Formula	Symmetry	System	Theory	Remark	Result
Au2Zn2Al	-	(010) film, about 14 Å thick (on the ordered crystal's own axes), with Pd for the outermost Au	WC	doubtful: the cells may differ in a second way, such as a distortion that only some of them made, so their differences needn't come from the stated change	electronic DOS in a window of about ±0.2 eV centered on the Fermi energy 0.303 states/eV per atom
AuC₂Cr₄Ga (112̄0)	P6̄m2	5.7 Å film	GGA-PBEsol	-	electronic DOS in a window of about ±0.2 eV centered on the Fermi energy 0.906 states/eV per atom; spin polarization near the Fermi level 21.06 %; max. atomic spin moment m_s 1.912 μB
Mg5Rh4Ga2	P-1	(001) surface, 22.4 Å film	DFT-LDA	-	electronic DOS in a window of about ±0.2 eV centered on the Fermi energy 0.326 states/eV per atom
Mn3P	Cmcm	(001) surface, 3.4 Å film	GGA-PBEsol	not the ground state	electronic DOS in a window of about ±0.2 eV centered on the Fermi energy 0.940 states/eV per atom; spin polarization near the Fermi level -16.95 %; max. atomic spin moment m_s 3.122 μB
Fe₅PdPt₄ (110)	P4/mmm	7.6 Å film	DFT-LDA	-	electronic DOS in a window of about ±0.2 eV centered on the Fermi energy 1.141 states/eV per atom; spin polarization near the Fermi level -63.05 %; max. atomic spin moment m_s 3.249 μB
Co₃CuRu (112̄0)	R3m	3.8 Å film	r2SCAN meta-GGA	-	electronic DOS in a window of about ±0.2 eV centered on the Fermi energy 0.832 states/eV per atom; spin polarization near the Fermi level -45.31 %; max. atomic spin moment m_s 2.008 μB
InPSr (100)	P4/nmm	10.7 Å film	TASK	-	electronic DOS in a window of about ±0.2 eV centered on the Fermi energy 0.260 states/eV per atom
IrSiSr (001)	P2₁3	9.7 Å film	r2SCAN+D3(BJ)	-	electronic DOS in a window of about ±0.2 eV centered on the Fermi energy 0.385 states/eV per atom
YScAu2Ga2	-	(11-20) film, about 9 Å thick	GGA-PBEsol	-	electronic DOS in a window of about ±0.2 eV centered on the Fermi energy 0.627 states/eV per atom
Al₅S₈ (001)	F4̄3m	14.7 Å film	r2SCAN+D3(BJ)-ATM	-	electronic DOS in a window of about ±0.2 eV centered on the Fermi energy 0.380 states/eV per atom
CuNb₂Si₂ (100)	Immm	7.3 Å film	r2SCAN+SOC	-	electronic DOS in a window of about ±0.2 eV centered on the Fermi energy 0.671 states/eV per atom
HfZn2Ga2	Cmcm	(110) surface, 7.6 Å film	r2SCAN meta-GGA	doubtful	electronic DOS in a window of about ±0.2 eV centered on the Fermi energy 0.295 states/eV per atom